[r2SCAN+rVV10] MgZnSe2 (P-4m2), Cd on Mg's site, an ordered alloy: minimum Cd–Se interatomic distance in charge state 0 = 2.64 Å, distance of the Cd atom from the lattice site, charge 0 = 0.01 Å